Computed values

| Formula | Symmetry | System | Functional | Result |
|---|---|---|---|---|
| ordered Sb2Se1.5S1.5 | #26 | native S interstitial (S_i) | DFT-HSE06 | (+2/0) defect level above the top of the valence band 0.40 eV; (+2/0) defect level below the bottom of the conduction band 1.09 eV; (0/-2) defect level above the top of the valence band 1.25 eV; (0/-2) defect level below the bottom of the conduction band 0.24 eV |
| La3Sn7 (0 0 1) | #65 | terminated by 2 Sn (out of 5 Sn) over La3Sn2 and, on the other side, terminated by 3 Sn (out of 5 Sn) over La3Sn2 | DFT-r2SCAN | mean surface energy γ 0.91 J m-2; directionally averaged mean tensile surface stress f 0.8 N/m |